{"compound": "Al₂CuAgO₄", "space_group": "P6̄m2, No. 187", "system": "(0001) plane strained biaxially by -0.5%", "method": "r2SCAN0", "calculated lowest direct bandgap [eV]": 4.365}
{"compound": "Y₄As₃Sb", "space_group": "Cmmm, No. 65", "method": "r2SCAN+SOC", "calculated band-gap energy [eV]": 0.0}
{"compound": "AgSrI₂Br", "space_group": "C2, No. 5", "method": "GGA-PBEsol", "mean atomic volume [Å3/atom]": 35}
{"compound": "PtNiPd₄Ru₂Ge₄", "space_group": "I4̄2m, No. 121", "method": "HSE06 hybrid DFT", "mean atomic volume [Å3/atom]": 15}
{"compound": "CdYCsI₆", "space_group": "P312, No. 149", "method": "r2SCAN+SOC", "direction-averaged hole mass mh (harmonic mean) [m0]": 1.034}
{"compound": "PtCo₃", "space_group": "Pm3̄m, No. 221", "method": "HSE06 hybrid DFT", "mean atomic volume [Å3/atom]": 13}
{"compound": "Ga₄TeSeS₂", "space_group": "Cm, No. 8", "system": "(100) plane strained biaxially by -1%", "method": "rVV10", "calculated band-gap energy [eV]": 0.6}
{"compound": "AuSrSi", "space_group": "I4̄m2, No. 119", "method": "TM", "mean atomic volume [Å3/atom]": 24}
{"compound": "RbGaC2O6", "space_group": "R-3", "method": "SevenNet-0 (machine-learned potential)", "compression modulus [GPa]": 45}
{"compound": "AuCo₂Fe₂Ti", "space_group": "Imm2, No. 44", "system": "+2% biaxial strain in (001), no Poisson relaxation", "method": "DFT-LDA", "remark": "doubtful", "net magnetic moment μ [μB/atom]": 1.1}
{"compound": "Al₂In₃Sb₂As₃", "space_group": "R3m, No. 160", "method": "r2SCAN meta-GGA", "remark": "without LO-TO splitting", "highest-frequency Γ mode without LO–TO splitting [cm-1]": 358}
{"compound": "Ge₂SSe", "space_group": "R3̄m, No. 166", "method": "PET-OMAD-S (machine-learned potential)", "elastic stiffness coefficient c44 [GPa]": 58.73, "Poisson's ratio (Hill)": 0.274, "speed of sound (longitudinal, polycrystalline) [km s⁻¹]": 4.620, "transverse acoustic velocity vT in polycrystalline form [km s⁻¹]": 2.579, "θD from elastic constants [K]": 313.6}
{"compound": "Mg₂BaSb₂", "space_group": "I4/mmm, No. 139", "method": "HSE06 hybrid DFT", "calculated lowest direct bandgap [eV]": 1.260}
{"compound": "CdZr₂C", "space_group": "P6₃/mmc, No. 194", "system": "fixed Zr₂InC cell", "method": "mBEEF", "electronic density of states near the Fermi level (within about 0.2 eV) [states/eV per atom]": 0.664}
{"compound": "InAl4PAs4", "space_group": "Imm2", "method": "HSE06 hybrid DFT", "formation enthalpy [eV/atom]": -0.6}
{"compound": "Ir₂ZnS₄", "space_group": "Fd3̄m, No. 227", "method": "DFT-LDA", "mean atomic volume [Å3/atom]": 17}